Computed values

1. ilmenite-type SnCdO3, +1% [11-20] uniaxial strain: PBEsol energy relative to the unstrained cell 0.675 meV/atom, uniaxial stress, positive in tension 1.682 GPa
2. Bi2Li2O2SSe (P4mm): LDA mean electron effective mass 0.24 electron masses